DFT results

At the r2SCAN+rVV10 level, a slab model of the monoclinic HfO$_{2}$ ($\bar{1}$01) surface (P21/c, free-standing, 7 cation layers) (bare) (remark: not checked against measurements; the k-mesh can miss a band edge) shows an ionization energy averaged over both surfaces of 6.90 eV, an electron affinity referenced to the mean vacuum level of the two surfaces of 2.36 eV and a calculated energy gap (counting any surface states) of 4.55 eV.